Simulation summary

Mo(110)-(2×1)-O (θ = 1/2, 3-fold hollow sites), O atom (bonded to C; O-C 1.13 Å) of intact adsorbed Mo(CO)6, θ = 0.89 nm⁻²
functional: r2SCAN ΔSCF on r2SCAN+rVV10 geometries
remark: not checked against measurements; at best metastable, as a reacted form is lower
core-level O 1s binding-energy shift (relative to O bonded to C in gaseous hexacarbonylmolybdenum, after adding the adsorbate-free surface's work function): -1.60 eV
initial-state part of the O 1s shift (relative to O bonded to C in gaseous hexacarbonylmolybdenum, after adding the adsorbate-free surface's work function): 0.38 eV
final-state (screening) part of the O 1s shift (relative to O bonded to C in gaseous hexacarbonylmolybdenum, after adding the adsorbate-free surface's work function): -1.98 eV

hydrogenated amorphous silicon carbonitride (SiCN:H) with 39% H (modelled as Si36N22C28H54), reaction Si-N + HBr → Si-Br + H-N of one molecule with one Si-N bond, at one 1.77 Å bond picked as typical, with the attacked Si bonded to 3 N and 1 C, and the leaving N to 3 Si at angles of 118° and 122° to the bond
functional: transition-state theory on r2SCAN+rVV10
remark: not checked against measurements; the glass is a bond-switching model; may be several orders of magnitude too high; the highest of 2 saddles; the molecule is no longer intact at the start; rough, as the saddle's unstable mode wasn't resolved; no tunnelling or back reaction
log10 of the rate constant in s⁻¹ (once the molecule is beside the bond, 25 °C): -1.7

scandium trialuminide (Al3Sc) [Pm-3m, No. 221], freestanding 1.18 nm thick membrane with (111) surface orientation, made, thickness: 5 atomic layers, top-side adsorbate: ordered F at 3.5 atoms/nm², temperature: 300 K, transport direction: [10-1]
functional: PBEsol on rescaled r2SCAN geometries
remark: not checked against measurements
ballistic conductance per width (Fermi level shifted by -0.2 eV): 5.50 G₀/nm
ballistic conductance per width (Fermi level shifted by -0.1 eV): 4.40 G₀/nm
ballistic conductance per width (Fermi level shifted by +0.1 eV): 4.26 G₀/nm
ballistic conductance per width (Fermi level shifted by +0.2 eV): 4.65 G₀/nm

clean 2-layer Ge/Si(001)-2×1, reaction PH3(g) → PH2* + H* (dissociative adsorption) at the two atoms of one dimer (bare Ge and bare Ge), lateral cell area of 2.36 nm²
functional: transition-state theory on r2SCAN+rVV10
remark: this method missed its lab check on barriers
log10 of the rate constant of crossing the barrier in s⁻¹ (from the adsorbed state, 800 °C): 8.2
log10 of the rate constant of crossing the barrier in s⁻¹ (from the adsorbed state, 1000 °C): 8.9

t-HfO2 (100) slab in vacuum (P42/nmc, 8 cation layers), indexed in a 3.6 × 3.6 × 5.2 Å basis, double-sided H2O adsorption, 4 per side per 37 Å² cell
functional: PBEsol on r2SCAN+rVV10 geometries
remark: the same calculation in r2SCAN+rVV10 missed its lab check; it may have no barrier to the lower form; rough, as the bare film leaves this phase; only metastable
energy change from the bare film (per H2O taken up, negative if favorable): -1.050 eV

an isolated pair of neutral Pt and Hg atoms, lowest electronic state found, relative to the separate atoms
functional: scalar-relativistic MP2
remark: not checked against measurements; lacks spin-orbit coupling, which matters here
interaction energy (1.2 Å apart): 151.4 eV
interaction energy (1.3 Å apart): 97.65 eV
interaction energy (1.4 Å apart): 62.79 eV
interaction energy (1.5 Å apart): 39.95 eV
interaction energy (1.6 Å apart): 24.94 eV
interaction energy (1.8 Å apart): 8.765 eV

elemental silicon (Si), substitutional Au adjacent to F at an interstitial site, charge 0, spin 1, about Cs symmetry, nucleus: Au with 5 Si at 2.41 to 2.96 Å and 1 F at 2.50 Å, part of the defect, 2.41 Å from the atom with the most spin
functional: DD-PBE0 on HSE06 geometries
remark: the ground state is unsure
net spin on the atom (in its Voronoi cell): 0.251 electrons

amorphous HfO2 between TiN(001) electrodes, Ti atom (bonded to 6 N at 2.09 to 2.13 Å; 4.2 Å into the electrode from the electrode's outer plane) in a stack
functional: LAK ΔSCF on r2SCAN geometries
remark: atoms' shifts narrowly missed their lab check; one small model of the interface; the stack has a lower, rebuilt form
core-level Ti 2p3/2 binding energy (from the Fermi level, calibrated to one measured line): 455.04 eV
core-level Ti 2p binding-energy shift (relative to the mean line inside the electrode): -0.01 eV

non-crystalline In–Ga–Zn oxide with [In]:[Ga]:[Zn] = 3:1:1, O atom (bonded to 3 In and 1 Zn; 1.70 Å from the defect) at an O vacancy (charge +2; the missing O was bonded to 2 In and 2 Zn; nearest metals In at 2.2 Å, In at 2.3 Å, Zn at 2.4 Å, Zn at 2.8 Å and Zn at 3.0 Å)
functional: DFT (r2SCAN)
remark: not checked against measurements; a learned potential made the glass; without the cell's charged background, about 0.2 eV higher per unit of positive charge; with the core hole its sign may differ
initial-state O 1s binding-energy shift (relative to its element's mean in the defect-free film): 0.55 eV
initial-state O 1s binding-energy shift (relative to the same atom without the defect): 0.43 eV

an isolated pair of neutral Ne atoms, lowest electronic state found, relative to the separate atoms
functional: scalar-relativistic ωB97M-V
remark: the same calculation in r2SCAN missed its lab check on noble gases' repulsion below 80 eV
interaction energy (0.35 Å apart): 733.1 eV
interaction energy (0.4 Å apart): 514.7 eV
interaction energy (0.45 Å apart): 368.6 eV
interaction energy (0.5 Å apart): 269.4 eV
interaction energy (0.6 Å apart): 153.2 eV
interaction energy (0.7 Å apart): 95.53 eV

amorphous Al2O3 with 7.2 OH per nm², Cl atom (bonded to Ti; one of 4 alike) of intact adsorbed TiCl4, coverage 0.90 per nm²
functional: r2SCAN ΔSCF on r2SCAN+rVV10 geometries
remark: its lab check passed, but had no case like this; one small patch, and a learned potential made the glass; the surface is metastable, as it has a lower form
core-level Cl 2p3/2 binding energy (from the vacuum level of the adsorbate-free surface, calibrated to one measured line): 203.62 eV

non-crystalline In–Ga–Zn oxide with [In]:[Ga]:[Zn] = 1:3:2, Zn atom (bonded to 4 O at 1.94 to 2.07 Å), sample 1, generated by quenching, no defect introduced
functional: r2SCAN with semicore states
remark: such values missed their lab check; a learned potential made the glass
quadrupole coupling C_Q of ⁶⁷Zn: 24.0 MHz

tetragonal (P42/nmc) HfO2 with Sc on 6.25% of the cation sites and compensating vacancies on 1.56% of the O sites, clamped to the polar phase's (111) plane at -3% biaxial strain, in its own lowest orientation, one quasi-random Hf30Sc2O63 cell
functional: DFT (PBEsol)
remark: not checked against measurements; the tetragonal cell is distorted, and is tetragonal only on average
mean optical permittivity: 4.96

SrNiSi3 [I4mm, No. 107], relaxed using the r2SCAN functional
functional: HSE06 + Boltzmann transport with a constant mean free path
remark: the same calculation in r2SCAN missed its lab check
ordinary weak-field Hall coefficient at 295 K (negative if electron-like) (field along a): 0.350 ×10⁻¹⁰ m³/C
ordinary weak-field Hall coefficient at 295 K (negative if electron-like) (field along c): 1.94 ×10⁻¹⁰ m³/C
ordinary weak-field Hall coefficient at 295 K (negative if electron-like) (averaged over directions): 0.881 ×10⁻¹⁰ m³/C

interstitial Mg in phosphosilicate glass, one P to every eight Si, Fermi level at the middle of the band gap
functional: HSE06 on r2SCAN geometries
remark: not checked against measurements; the glass is a bond-switching model; no lower charge was tried
most stable charge state: 0.00 e

TaN(10-11) surface reaction CHCHC* → CHCC* + H* (ε phase, N-terminated slab)
functional: harmonic transition-state theory on RPBE//rev-vdW-DF2
remark: a much lower path may exist
log10 of the forward rate constant in s⁻¹ (200 °C): -2.5
log10 of the forward rate constant in s⁻¹ (300 °C): 0.4
log10 of the forward rate constant in s⁻¹ (400 °C): 2.4
log10 of the backward rate constant in s⁻¹ (300 °C, per site at unit coverages): -4.7

reaction Ti(Cp)* → Ti(cyclo[CCHCHCHCH])* + H* on Al-terminated γ-TiAl(110)
functional: RPBE//rev-vdW-DF2
remark: this method puts whole depositions too far uphill
reaction energy (each species adsorbed separately): 0.52 eV

methylated amorphous SiO2 with 2.8 × 10¹⁴ Si-CH3/cm² and 1.4 × 10¹⁴ OH/cm² (SiOCH model), reaction O-H* + SiMe2(tBu)(NMe2) → O-SiMe2(tBu)* + HNMe2 (SiMe2(tBu)(NMe2) = (tert-butyl)(dimethylamino)dimethylsilane), 1.45 nm² surface unit cell, gas-phase pressure of 10 Pa
functional: transition-state theory on ωB97M-V//r2SCAN+rVV10
remark: r2SCAN+rVV10 missed its lab check on sticking probabilities; one patch of a glass that a learned potential made; the slab may have a lower form
log10 of the net rate per site in s⁻¹, ignoring competing reactions (150 °C): -1.2
log10 of the net rate per site in s⁻¹, ignoring competing reactions (250 °C): -1.7
log10 of the net rate per site in s⁻¹, ignoring competing reactions (350 °C): -2.0
log10 of the net rate per site in s⁻¹, ignoring competing reactions (450 °C): -2.2

clean W(110), HfI4 adsorbed on a full inhibitor layer of bis(dimethylamino)dimethylsilane (bound by SiMe2(NMe2)2 → SiC4H12N* + C2H6N*; 1.3 per nm²), 1.48 nm² surface unit cell, gas-phase pressure of 10 Pa
functional: transition-state theory on rev-vdW-DF2//r2SCAN+rVV10
remark: not checked against measurements; it binds more strongly between the inhibitors; with estimated vibrations
log10 of the equilibrium fractional coverage by the intact molecule, ignoring reactions (250 °C): -10.1

H2O adsorption on fluorinated bixbyite In2O3(111), F coverage 10.1 nm⁻², non-dissociative adsorption, θ = 0.56 nm⁻²
functional: RPBE-D3//r2SCAN+rVV10
remark: not checked against measurements; one of several forms of this termination; a bond of the surface opens
adsorption energy (negative if bound): -1.05 eV

Si-substituted perovskite BaTiO3 (1 Si on Ti sites per 8 formula units), stress-free, space group Cm, pseudocubic axes a ≤ b ≤ c
functional: DFT (PBEsol)
remark: the same calculation in r2SCAN+rVV10 missed its lab check; functionals give different space groups; the cell is polar, so this may be a frozen ferroelectric's response
soft-mode frequency along a: 119 cm-1
soft-mode frequency along b: 119 cm-1
soft-mode frequency along c: 170 cm-1
soft-mode share of the ionic permittivity along a: 0.34
soft-mode share of the ionic permittivity along b: 0.34
soft-mode share of the ionic permittivity along c: 0.27

ligand exchange between [SiO(OH)3]⁻ and C4H6O5 yielding [Si(C4H4O5)(OH)3]⁻ and H2O in aqueous solution, ligand, in any protonation state: L-malate
functional: ωB97M-V/SMD//B3LYP-D4 with no outer waters
remark: not checked against measurements, and ωB97M-V/SMD's mean absolute error on binding constants is 8.1 log units
log10 of the equilibrium constant at 25 °C: 9.8
standard Gibbs energy of reaction at 25 °C: -55.8 kJ/mol

gas-phase ion-pair formation e⁻ + BH(OiPr) → B(OiPr)⁺ + H⁻ + e⁻
functional: B2GP-PLYP-D3(BJ)//ωB97X-D3(BJ)
remark: not checked against measurements
thermochemical threshold energy at 0 K: 10.28 eV

the reaction SiH3OCH(CH2N(CH3)2)(CH3)* → dmap* + SiH3* on Cu(111), dmap: 1-dimethylamino-2-propoxide
functional: r2SCAN+rVV10//rev-vdW-DF2
remark: not checked against measurements
reaction energy (each species adsorbed separately): -0.66 eV